First-principles data

* orthorhombic Ge₅Si(010) in Imm2, orthorhombic, 18.0 Å thick hydrogen-passivated film: GGA-PBE electron affinity (EA) 3.8 eV
* trigonal WSSe in P-3m1, trigonal, two-dimensional crystal, 4 monolayers: rev-vdW-DF2 electron affinity (EA) 3.8 eV